First-principles data

Task: estimate the PET-OMat-S (machine-learned potential) result for Mo₂NbO₈Ta (P-1) (remark: doubtful: the cell and its end members may not have kept one structure).
Answer: excess enthalpy over a mechanical mixture of P21/c TaMoO₄ and P21/c NbMoO₄ -0.480 meV/atom